Calculated properties

Crystal & Case & Method & Mean Al–N bond distance [Å] & Mean Al–C bond distance [Å] & Closest intermolecular C···H contact [Å] & Shortest intermolecular H···H distance [Å] & Closest intermolecular N···H contact [Å] \\
\hline
solid Al2(C9H14N2)2(Me)2 (C9H14N2 has SMILES CC(C)(C)[N-]Cc1ccc[n-]1) & molecular crystal, space group P21/c, 4 formula units per primitive cell & rev-vdW-DF2 & 1.940 & 1.964 & 2.63 & 2.19 & 2.73 \\